First-principles data

Boltzmann transport with scattering in proportion to the density of states (r2SCAN's bands fitted to HSE06's, with spin-orbit coupling) run on SnGeSe₂ [Pmc2₁, No. 26], temperature: 600, bands: hse06, doping: 19 finished: n-type Seebeck coefficient S (10¹⁹ cm⁻³, 600 K, DOS-proportional scattering) = -296 uV/K, p-type Seebeck coefficient S (10¹⁹ cm⁻³, 600 K, DOS-proportional scattering) = 314 uV/K
Boltzmann transport with scattering in proportion to the density of states (r2SCAN's bands fitted to HSE06's, with spin-orbit coupling) run on Bi₂Sb₂Te₃Se₃ [R3m, No. 160], temperature: 600, bands: hse06, doping: 19 finished: n-type Seebeck coefficient S (10¹⁹ cm⁻³, 600 K, DOS-proportional scattering) = -127 uV/K, p-type Seebeck coefficient S (10¹⁹ cm⁻³, 600 K, DOS-proportional scattering) = 97 uV/K